compound	space group	case	method	remark	result
SiO<sub>2</sub> (amorphous, surface OH: 4.1 nm⁻²)	-	band of the symmetric C-H stretch of CH2 bonded to C and Si (one mode per cell) at the reacting site after the step O-H* + Si(nPr)(OMe)3 → O-Si(nPr)(OMe)2* + MeOH, 1.5 nm² cell	r2SCAN+rVV10	such values missed their lab check in r2SCAN+rVV10; one small patch, and a learned potential made the glass; the product may have lower forms	harmonic wavenumber 2991 cm-1; anharmonic wavenumber (Morse estimate) 2861 cm-1; harmonic wavenumber with D in place of H 2176 cm-1
gaseous SbOBr2⁻	-	singlet, anion of: dibromooxoantimony	ωB97X-D3(BJ)	-	harmonic wavenumber (mode 1 of 6 in ascending order) 66 cm-1; harmonic wavenumber (mode 2 of 6 in ascending order) 148 cm-1; harmonic wavenumber (mode 3 of 6 in ascending order) 167 cm-1; harmonic wavenumber (mode 4 of 6 in ascending order) 212 cm-1; harmonic wavenumber (mode 5 of 6 in ascending order) 227 cm-1; harmonic wavenumber (mode 6 of 6 in ascending order) 867 cm-1
surface-hydroxylated α-Al<sub>2</sub>O<sub>3</sub>(0001) with bridge-bonded OH at an areal density of 15.3 nm⁻²	-	band of the O-H stretch of OH bonded to two Al (the higher in wavenumber of 2 such; 3 modes per cell) at the reacting site before the step O-H* + MoF6 → O-MoF5* + HF, 1.4 nm² cell	r2SCAN+rVV10	such values missed their lab check in r2SCAN+rVV10	harmonic wavenumber (intensity-weighted mean) 3865 cm-1; anharmonic wavenumber (Morse estimate) 3678 cm-1; harmonic wavenumber with D in place of H 2813 cm-1
4H-SiC	-	O<sub>i</sub>–B<sub>C</sub> complex, 4H polytype, charge -1, Cs symmetry, local vibrational mode: the 2nd highest of 2	HSE06 at r2SCAN's lattice	may lie within the host's longitudinal optical band	harmonic wavenumber 987 cm-1
monoclinic HfO2	P21/c	C on O's site next to Mg on Hf's site, charge +2, at a 3-fold site of O, C1 symmetry, local vibrational mode: the highest of 3, mainly a stretch of O-C	PBEsol at r2SCAN's lattice	its lab check passed, but had no case like this	harmonic wavenumber 1252 cm-1
pristine Ru(0001) slab	-	band of the in-plane vibration of H bonded to three Ru (4 modes per cell) at the reacting site after the step H2 → H* + H* (H2 dissociates at a bond to H), 1.0 nm² cell	r2SCAN+rVV10	such values missed their lab check in r2SCAN+rVV10; the product may have lower forms	harmonic wavenumber (intensity-weighted mean) 809 cm-1; harmonic wavenumber with D in place of H 572 cm-1
beta-Si<sub>3</sub>N<sub>4</sub>	P6<sub>3</sub>/m	C<sub>Si</sub>–C<sub>N</sub> complex, charge -1, Cs symmetry, local vibrational mode: the only one found about its light atoms, shared by the defect's C and C	HSE06 at r2SCAN's lattice	further local modes may be missing	harmonic wavenumber 1512 cm-1
gaseous Ti(SH)⁺	-	triplet, cation of: (sulfanyl)titanium	ωB97X-D3(BJ)	-	harmonic wavenumber (mode 1 of 3 in ascending order) 458 cm-1; harmonic wavenumber (mode 2 of 3 in ascending order) 490 cm-1; harmonic wavenumber (mode 3 of 3 in ascending order) 2705 cm-1
otherwise hydrogen-covered silicon (110) face	-	band of the symmetric C-H stretch of CH3 bonded to Si (one mode per cell) at the reacting site after the step SiH3CH3(g) → SiH2CH3* + H* (at two bonded surface atoms (bare Si and bare Si)), 1.3 nm² cell	r2SCAN+rVV10	the product may have lower forms	harmonic wavenumber 3021 cm-1; anharmonic wavenumber (Morse estimate) 2893 cm-1; harmonic wavenumber with D in place of H 2169 cm-1
hexagonal GaN	-	H<sub>i</sub>–S<sub>N</sub> complex, charge 0, Cs symmetry, local vibrational mode: the 2nd highest of 3	r²SCAN	-	harmonic wavenumber 1365 cm-1; harmonic wavenumber (D in place of the defect's H) 996 cm-1
monoclinic ZrO<sub>2</sub>	-	N<sub>i</sub>, charge +2, C1 symmetry, local vibrational mode: the 2nd highest of 2, an asymmetric O-N-O stretch	r²SCAN	its lab check passed, but had no case like this	harmonic wavenumber 924 cm-1; harmonic wavenumber (¹⁵N in place of ¹⁴N at the defect's N) 905 cm-1
gaseous RuOBr⁺	-	singlet, cation of: bromooxoruthenium	ωB97X-D3(BJ)	a ground state's spin is unsure	harmonic wavenumber (mode 1 of 3 in ascending order) 132 cm-1; harmonic wavenumber (mode 2 of 3 in ascending order) 355 cm-1; harmonic wavenumber (mode 3 of 3 in ascending order) 1207 cm-1
AlN(10-10), with one NH2 on each top Al and one H on each top N	-	band of the N-H stretch of weakly hydrogen-bonded NH bonded to three Al (6 modes per cell), 0.9 nm² cell	rev-vdW-DF2	-	harmonic wavenumber (intensity-weighted mean) 3178 cm-1
gaseous HfI2⁺	-	doublet, cation of: hafnium diiodide	ωB97X-D3(BJ)	-	harmonic wavenumber (mode 1 of 3 in ascending order) 51 cm-1; harmonic wavenumber (mode 2 of 3 in ascending order) 241 cm-1; harmonic wavenumber (mode 3 of 3 in ascending order) 266 cm-1
gaseous NHCl2	-	name: dichloroamine	ωB97X-D3(BJ)	-	harmonic wavenumber (mode 1 of 6 in ascending order) 304 cm-1; harmonic wavenumber (mode 2 of 6 in ascending order) 665 cm-1; harmonic wavenumber (mode 3 of 6 in ascending order) 772 cm-1; harmonic wavenumber (mode 4 of 6 in ascending order) 1018 cm-1; harmonic wavenumber (mode 5 of 6 in ascending order) 1373 cm-1; harmonic wavenumber (mode 6 of 6 in ascending order) 3516 cm-1
gaseous YHCl2⁺	-	doublet, cation of: dichlorohydridoyttrium	ωB97X-D3(BJ)	-	harmonic wavenumber (mode 1 of 6 in ascending order) 27 cm-1; harmonic wavenumber (mode 2 of 6 in ascending order) 68 cm-1; harmonic wavenumber (mode 3 of 6 in ascending order) 84 cm-1; harmonic wavenumber (mode 4 of 6 in ascending order) 429 cm-1; harmonic wavenumber (mode 5 of 6 in ascending order) 448 cm-1; harmonic wavenumber (mode 6 of 6 in ascending order) 655 cm-1